Simulation summary

ordered Al0.25Ga0.75P [P-43m] / HSE06+D3(BJ) (remark: doubtful: it includes the strain energy of another functional's geometry) / energy relative to the composition-weighted average of AlP and GaP in their F-43m forms 2.194 meV per atom